{"compound": "As2S3", "space_group": "C2/m", "system": "on the lattice of As2Se3", "method": "PBE+D3(BJ)", "calculated energy band gap [eV]": 0.63, "experiment": "unstrained As2S3 (amorphous): optical gap = 2.32 eV (Tauc plot)"}